Crystal, System, Functional, Remark, Result
"NH2/NH3-terminated AlN(0001) (3:1, one adsorbate on each top Al atom)", "F atom (in ClF, which has no bond to the surface; bonded to Cl) of reacted ClF3 (split into ClF2 (with no bond to the surface) and F (on H)), θ = 1.00 nm⁻²", PBEsol ΔSCF on r²SCAN+rVV10 geometries, "its lab check passed, but had no case like this; the slab has an unscreened polarization field; the slab's own field lowers the top's lines by roughly 0.55 eV against the substrate's; other products may be lower; less sure, as electrons probably drifted into a level that the hole pulls down", "core-level F 1s binding energy (from the vacuum level of the adsorbate-free surface, calibrated to one measured line) 688.14 eV"
fluorine-passivated α-Al2O3(0001) with 15.3 fluorine atoms per nm², "ligand transfer F* + SnCl4 → Cl* + SnFCl3, which hands Cl to a top Al atom (originally bonded to 3 O and 3 F), lateral cell area of 1.37 nm²", r²SCAN+rVV10, not checked against measurements; a surface atom is also pulled from its site; the product has a lower form, reaction energy (from the separated reactants to the separated products) 3.19 eV; desorption energy of the gaseous product 1.02 eV
aqueous-phase H3PO4 attack cleaving the Ge–N linkage of the GeF3-NHGe(OH)3 cluster representing an oxidized germanium nitride surface, "3 extra explicit H2O, [etchant] = 1 M, associative pathway", PBE0-D3(BJ)/SMD//B3LYP-D4, "this method missed its lab check; no saddle was found, so a constrained structure stands in for it", "Gibbs energy of the first transition state relative to the separated reactants (Ge-O forms and H transfer, 25 °C) 18.4 kJ/mol"
bare GaN(10-10), "ordered monolayer of the sulfonic acid C18H38O3S (R-SO3H → RSO3* + H*, R = octadecyl, H* on a surface anion), 2.43 molecules per nm², 2 per cell", r²SCAN+rVV10 on rev-vdW-DF2 geometries, not checked against measurements, "reaction energy per molecule (from the uncoated surface and the gas, negative if favourable) -5.46 eV"
gaseous CrOBr3, name: tribromooxochromium, binary-encounter-Bethe (BEB) theory on G0W0 levels//ωB97X-D3(BJ), not checked against measurements, "electron-impact ionization rate coefficient (Maxwellian electrons, kT = 2 eV) 4.3e-16 m³/s; electron-impact ionization rate coefficient (Maxwellian electrons, kT = 3 eV) 3.8e-15 m³/s; electron-impact ionization rate coefficient (Maxwellian electrons, kT = 5 eV) 2.5e-14 m³/s; electron-impact ionization rate coefficient (Maxwellian electrons, kT = 10 eV) 1.3e-13 m³/s"
CH3CH(CH3)OH* dissociation into CH3CH(CH3)O* + H* on the Rh(111) surface at an acac coverage of 1.9 nm⁻², "1.57 nm² cell, acac: acetylacetonate", r²SCAN+rVV10//rev-vdW-DF2, "the same calculation in rev-vdW-DF2 missed its lab check on clean surfaces' barriers; the barrier may be too high, as the path starts above the reactants' lowest state; the slab's lower magnetic state isn't used; the clean surface's cell may differ in width", "energy of the transition state less that on the clean surface, both relative to the gas 0.05 eV"
CH2CCH on Al/Rh-terminated RhAl(110) with 5.9 preadsorbed Al(CH3) per nm², simulation cell of 1.01 nm² in the surface plane, rev-vdW-DF2, an adsorbed state may be short-lived, net Bader charge on the adsorbate -1.05 e; work function change on adsorption -0.17 eV; highest harmonic wavenumber of the adsorbate 3117 cm-1
amorphous SiO2 with a free OH density of 1.4 nm⁻², "etch step (*O)2SiF2 + HF(g) + H2O(g) → (*O)SiF3 + *OH + H2O(g) (HF breaking the Si-O back bond, with H2O as the proton's relay; once the site has reacted with 1 HF), Si center, neighbors before reaction F (1.58 Å), F (1.58 Å), O (1.59 Å) and O (1.60 Å), scission of the 1.60 Å bond, 1.45 nm² cell", RPBE//r²SCAN+rVV10, "not checked against measurements; one patch of a glass that a learned potential made; one site of one small amorphous model; the surface is metastable, as it has a lower form", "co-adsorption energy of both molecules before reaction (negative if bound) -0.56 eV; reaction energy (from the separated reactants to the separated products) -0.11 eV; reaction energy (from the separated reactants to the separated products, at the best site found) -0.59 eV; reaction energy (from the separated reactants to the adsorbed products, before desorption) -0.73 eV"